Computed values

Calculations on vanadium diphosphide (C2/m) (r2SCAN-relaxed structure, b < c < a) with DFT (r2SCAN) yield a ρλ product (constant mean free path, from the direction-averaged conductivity) of 99.5 ×10⁻¹⁶ Ω m².
Calculations on ZrPtGa (P-62m) with hybrid DFT (HSE06) (remark: not checked against measurements; the lattice has imaginary phonons at 295 K in one or more functionals) yield a ρ₀λ product along a (constant mean free path approximation) of 548 ×10⁻¹⁶ Ω m², a product of bulk resistivity and electron mean free path for current along c, with constant mean free path of 9.62 ×10⁻¹⁶ Ω m² and a direction-averaged ρ₀λ product (constant mean free path approximation) of 27.9 ×10⁻¹⁶ Ω m².
With DFT-PBEsol, we obtain for HfAu3 (Pmmn) (with the a axis shorter than b) (remark: not checked against measurements) a ρ₀λ product along a (constant mean free path approximation) of 16.5 ×10⁻¹⁶ Ω m², a b-axis ρ₀λ figure of merit in the constant-mean-free-path approximation of 9.36 ×10⁻¹⁶ Ω m², a product of bulk resistivity and electron mean free path for current along c, with constant mean free path of 23.0 ×10⁻¹⁶ Ω m² and a direction-averaged ρ₀λ product (constant mean free path approximation) of 14.2 ×10⁻¹⁶ Ω m².